{"formula": "Y2Ni2Ir", "sg": "C2/c", "xc": "DFT (r2SCAN)", "unscreened plasma energy of free electrons [eV]": 2.44, "least unscreened plasma energy over polarisations [eV]": 2.07, "lowest plasmon [eV]": 11.82, "sunlight absorbed by an opaque piece [%]": 41, "daylight through a 10 nm film [%]": 20, "width of hyperbolic range [eV]": 0.00}